orthorhombic LiRhF$_4$ [Cmmm, orthorhombic], uniaxial strain ε = +1.2% along [010]
functional: PET-MAD-S 1.6 (machine-learned potential)
min. optical phonon freq. at Γ (imag. as negative): 20.14 cm-1

orthorhombic Ga$_4$NP$_2$Sb [Pmm2, orthorhombic]
functional: LDA
volume: 19 Å³/atom

CaCoOS [Cmc21], +4.5% shear strain between [010] and [100]
functional: HSE06
magnetic moment: 0.0 μB per atom

monoclinic Cd$_6$S$_2$Te$_3$Se [Cm, monoclinic]
functional: PET-MAD-S 1.6 (machine-learned potential)
volume: 31 Å³/atom

Cs2PdH2 [I4/mmm]
functional: RPA@r2SCAN
heat of formation: -0.3 eV/atom

trigonal AlSiP [P3m1, trigonal]
functional: GW (G0W0@r2SCAN)
theoretical VBM–CBM gap: 1.8 eV

alpha-Bi2O3 [P21/c]
functional: SCAN
theoretical VBM–CBM gap: 2.6 eV
lab value: band gap = 2.8 eV (α, monoclinic)

monoclinic MoPAs [C2/m, monoclinic]
functional: r2SCAN+SOC
volume: 16 Å³/atom

tetragonal VPdNi$_2$Ge$_2$ [P4mm, tetragonal], under 15 GPa pressure
functional: PET-OMAD-S (machine-learned potential)
volume: 12 Å³/atom

tetragonal NaRbSe [P4/nmm, tetragonal]
functional: PET-OMat-S (machine-learned potential)
remark: without LO-TO splitting
highest-frequency Γ mode without LO–TO splitting: 202 cm-1

trigonal YHf$_2$N$_3$ [P$\bar{3}$m1, trigonal], uniaxial strain ε = -1% along [0001]
functional: r²SCAN
min. optical phonon freq. at Γ (imag. as negative): 102.5 cm-1

cubic MnCo [Pm$\bar{3}$m, cubic]
functional: HSE06
DOS within ~0.2 eV of E$_F$: 0.824 states/eV per atom
spin polarisation near the Fermi level: -70.59 %
highest spin magnetic moment among all atomic sites: 4.017 Bohr magnetons

RbNaTl2BrCl3 [Pm]
functional: PBEsol
Hill shear modulus: 6.36 GPa
Hill-averaged Young's modulus: 16.89 GPa
Voigt-Reuss-Hill Poisson ratio ν$_{VRH}$: 0.328
polycrystalline P-wave velocity: 2.327 km/s
isotropic aggregate V$_S$: 1.176 km/s

orthorhombic Ta$_2$ZrGe$_6$ [C222, orthorhombic]
functional: PBEsol
heat of formation: -0.4 eV/atom

Fe8In [I4/mmm]
functional: r²SCAN
remark: without LO-TO splitting
highest-frequency Γ mode without LO–TO splitting: 309 cm-1

Mg4SeTe3 [Pmn21]
functional: r²SCAN
highest phonon frequency at q = 0 for the cell used in the calculation: 289.0 cm-1